Simulation summary

Formula	Space group	System	Theory	Remark	Result
CoNi2Cu	P4/mmm	-	PBEsol	-	electronic density of states near the Fermi level (within about 0.2 eV) 0.783 states/eV per atom; average Fermi velocity 3.560 10⁵ m/s; spin polarization near the Fermi level -57.51 %; VRH shear modulus G 101.1 GPa; Young's modulus E in the Hill approximation 262.2 GPa; C11 382.5 GPa
MoCo2Al(110) slab	P4/mmm	d_slab = 7.6 Å	LDA	-	work function 4.91 eV
TiV2	-	(10-10)-oriented film, about 13 Å thick, with tantalum in place of the outermost vanadium	optB88-vdW	-	electronic density of states near the Fermi level (within about 0.2 eV) 1.613 states/eV per atom
SrIr2Ge2(100) slab	I4/mmm	d_slab = 8.4 Å	rVV10	-	electronic density of states near the Fermi level (within about 0.2 eV) 0.397 states/eV per atom
CuGe2As3(010) slab	Cc	d_slab = 17.8 Å	HSEsol	-	computed bandgap 0.00 eV
HfW3Pd4Si4	Pm	-	PBEsol	-	mean nearest-neighbour (NN) distance of tungsten for a coordination number of 15 2.933 Å; mean nearest-neighbour (NN) distance of hafnium for a coordination number of 15 2.961 Å
Zr2Rh2Ag(100) slab	P4/mbm	d_slab = 11.2 Å	PBEsol	-	work function 3.84 eV
antifluorite K2Po(111) slab	-	d_slab = 14.3 Å	HSE06	-	computed lowest direct bandgap 2.358 eV
Mg2Ga5	I4/mmm	neutral Ga vacancy (8-fold site), 28-atom cell, Mg-rich	r2SCAN+SOC	doubtful: it includes the strain energy of another functional's geometry	energy of formation 1.06 eV
CsMgAgS2	Cmme	-	r²SCAN	-	onset of the high-absorption region (α ≥ 10/μm) 3.806 eV; reflectance R at λ = 589 nm 14.55 %; index of refraction at 589 nm 2.233; optical constant k at λ = 589 nm 0.000; index of refraction at 193 nm 1.759; optical constant k at λ = 193 nm 1.360
MgCdZn3O5	Cm	neutral O vacancy (site 5 of 5), 30-atom supercell, referenced to the pure elements	HSE06	doubtful: it includes the strain energy of another functional's geometry	energy of formation 3.19 eV
Ba2Au2SnAs	P-6m2	-	r2SCAN+SOC	-	electronic density of states near the Fermi level (within about 0.2 eV) 0.510 states/eV per atom
A15 Cr3Ir	-	Mg substituting for Ir, with 25% magnesium	r²SCAN	doubtful	average distance from the dopant site to its 12 nearest neighbors 2.637 Å
ordered Ta0.5Nb0.5W(110) slab	Fm-3m	d_slab = 11.3 Å	MS1	doubtful: it includes the strain energy of another functional's geometry	E_surf 3.01 J/m²
MgAuF5	P-1	Ag substituting for Mg, 1/4 substitution	PBEsol	doubtful	computed largest gap near EF 1.029 eV
MnZn2N3(100) slab	Cmc21	d_slab = 9.4 Å	r2SCAN+rVV10	not the ground state; doubtful: it includes the strain energy of another functional's geometry	E_surf 1.39 J/m²
MgCdZn2Te4(11-20) slab	P3m1	d_slab = 11.0 Å	r2SCAN+rVV10	-	E_surf 0.36 J/m²
Cu2CdSiS4(100) slab	I-42m	d_slab = 10.8 Å	HISS	-	electron affinity (EA) 4.72 eV
Cs4BeP2(10-10) slab	R-3m	d_slab = 8.6 Å	HISS+SOC	-	computed lowest direct bandgap 0.712 eV
Mg6Pt5Ag(001) slab	P2/m	d_slab = 20.5 Å	r2SCAN+D3(BJ)	-	electronic density of states near the Fermi level (within about 0.2 eV) 0.259 states/eV per atom
CoSn2	I4/mcm	Ti substituting for Co, 1/8 substitution	r²SCAN	-	electronic density of states near the Fermi level (within about 0.4 eV) 0.567 states/eV per atom
Ti3MoCo2Si3	Amm2	(010) surface, 16.1 Å film	HSE06	doubtful: it includes the strain energy of another functional's geometry	E_surf 2.83 J/m²
Ta4WRu	-	(110)-oriented film, about 9 Å thick, with cobalt in place of the outermost ruthenium	PBEsol	doubtful	electronic density of states near the Fermi level (within about 0.2 eV) 0.776 states/eV per atom
MgLa2(110) slab	P4/mmm	d_slab = 5.3 Å	HSEsol	-	work function 3.09 eV
Y2PdAs2(10-10) slab	P63mc	d_slab = 7.4 Å	r²SCAN	-	average nearest-neighbor distance 2.684 Å; z_max − z_min of the slab's atomic positions 5.829 Å; minimum interatomic distance 2.435 Å
ordered ZnS0.125Se0.875	Cm	neutral Se vacancy (site 5 of 5), 32-atom supercell, referenced to the pure elements	HSE06	-	energy of formation 3.84 eV
MgNb2Ir3	P4/mmm	-	HSE03	-	computed bandgap 0.00 eV
Hf2TiSi2	P4/mbm	-	PBEsol	-	electronic density of states near the Fermi level (within about 0.4 eV) 0.784 states/eV per atom; VRH shear modulus G 105.6 GPa; Young's modulus E in the Hill approximation 257.7 GPa; C11 294.8 GPa; C12 74.19 GPa; C13 106.0 GPa
Lu6AsS4	Cmcm	-	SOGGA	doubtful: it includes the strain energy of another functional's geometry	formation energy per atom -1.66 eV per atom
HfZrW2C4(010) slab	C2/m	d_slab = 4.7 Å	HSE12s	-	electronic density of states near the Fermi level (within about 0.2 eV) 0.369 states/eV per atom
LuSc2CuO6	P-1	-	PBEsol	-	mixing energy relative to Lu3CuO6 and Sc3CuO6 in the P-1 structure 25.01 meV atom⁻¹
CoAu5In4	Cm	-	PBEsol+DMFT	-	maximum PM-phase persistent d-shell moment 0.559 μ_B; largest instantaneous d-shell moment m_inst 1.473 μ_B; quasiparticle mass enhancement 1/Z 1.448